Formula & Space group & Case & Functional & Result \\
\hline
Ba$_{3}$Au$_{2}$ & R$\bar{3}$ & - & LDA & density of states N(E) averaged over approximately E$_{F}$ ± 0.4 eV 0.840 states/eV per atom \\
ZrNiSi4 & P2/c & - & r2SCAN & density of states N(E) averaged over approximately E$_{F}$ ± 0.4 eV 0.269 states/eV per atom \\
Ti$_{5}$TaAl$_{2}$C$_{4}$ & P3m1 & (0001)-plane biaxial strain: -1.2% & PBEsol & density of states N(E) averaged over approximately E$_{F}$ ± 0.4 eV 0.331 states/eV per atom; energy difference ΔE with respect to the unstrained lattice 4.685 meV atom⁻¹; average in-plane stress (tensile positive) -4.839 GPa \\
CrFe$_{2}$B$_{3}$ & Amm2 & - & PBE & density of states N(E) averaged over approximately E$_{F}$ ± 0.4 eV 0.660 states/eV per atom; spin polarization near the Fermi level -17.19 %; maximum atom-resolved spin moment 1.643 μ_B \\
PtSeTe & P$\bar{3}$m1 & P$\bar{3}$m1 ordering, 25% unlike pairs & LDA & density of states N(E) averaged over approximately E$_{F}$ ± 0.4 eV 0.348 states/eV per atom \\
SbB2As3 & P-6m2 & - & r2SCAN+D3(BJ) & density of states N(E) averaged over approximately E$_{F}$ ± 0.4 eV 0.161 states/eV per atom \\
Si$_{6}$Ge$_{5}$Sn & P3m1 & - & PW91 & density of states N(E) averaged over approximately E$_{F}$ ± 0.4 eV 0.075 states/eV per atom \\
HfTi2Mo3N6 & P3m1 & - & PBE & density of states N(E) averaged over approximately E$_{F}$ ± 0.4 eV 0.407 states/eV per atom \\